tetragonal erbium niobate (ErNbO4) (space group I-4m2)
functional: PBE
lattice parameter along the a axis: 4.023 Å
c-axis lattice parameter: 11.03 Å
mass per unit volume: 6.030 g/cm3
nearest-neighbor distance averaged over all atoms: 2.022 Å